Calculations on the reaction Mo(cyclo[CCHCHCHCH])* → Mo* + cyclo[CCHCHCHCH]* on Mo(110) with RPBE//rev-vdW-DF2 (remark: the saddle has no imaginary mode on a rigid slab) yield an intrinsic activation energy of the surface step, from the adsorbed reactant of 0.09 eV.

Calculations on the decomposition of the BO adsorbate to B and O adatoms on silicon-terminated NbSi$_{2}$(10$\bar{1}$2) with RPBE//rev-vdW-DF2 yield an intrinsic activation energy of the surface step, from the adsorbed reactant of 0.64 eV.

With optB88-vdW//rev-vdW-DF2, we obtain for CCCHCC* dissociation into CHCC* and C2* on the Al-terminated θ-CuAl$_{2}$(001) surface (remark: the same calculation in rev-vdW-DF2 missed its lab check) an intrinsic activation energy of the surface step, from the adsorbed reactant of 0.67 eV.

With optB88-vdW//rev-vdW-DF2, we obtain for the surface dissociation step Hf(NH$_{2}$)Cl* + * → Hf(NH)Cl* + H* on Hf/N-terminated HfN(100) (remark: the same calculation in rev-vdW-DF2 missed its lab check; the program warned about an electronic state; the barrier may be too low, as DFT didn't follow the whole path) an intrinsic activation energy of the surface step, from the adsorbed reactant of 0.83 eV.

With rev-vdW-DF2, we obtain for Al(CH$_{3}$CH(CH$_{2}$)CH$_{3}$)3F → Al(CH$_{3}$CH(CH$_{2}$)CH$_{3}$)3 + F (all species adsorbed, Al$_{3}$Ta(110), Al termination) (remark: this method missed its lab check) an intrinsic activation energy of the surface step, from the adsorbed reactant of 0.99 eV.

Calculations on cyclo[C(C(CH$_{2}$)(CH$_{3}$))CHCHC(CH$_{3}$)(O)CHCH](ads) → cyclo[C(C(CH)(CH$_{3}$))CHCHC(CH$_{3}$)(O)CHCH](ads) + H(ads) on Ru(10$\bar{1}$1) with rev-vdW-DF2 (remark: this method missed its lab check) yield an intrinsic activation energy of the surface step, from the adsorbed reactant of 0.60 eV.

Calculations on the reaction Co(CH3N(CH3)CH2CHN(CH3)CH3)Cl* → Co(CH3N(CH3)CH2CHN(CH3)CH3)* + Cl* on Co(0001) with RPBE//rev-vdW-DF2 yield an intrinsic activation energy of the surface step, from the adsorbed reactant of 0.16 eV.

Calculations on the reaction Zr(CH3NCH2)(N(CH3)2)3* → Zr(N(CH3)2)3* + CH3NCH2* on Si-terminated ZrSi2(021) (axes c < a < b) with r²SCAN+rVV10//rev-vdW-DF2 (remark: the same calculation in rev-vdW-DF2 missed its lab check) yield an intrinsic activation energy of the surface step, from the adsorbed reactant of 1.44 eV.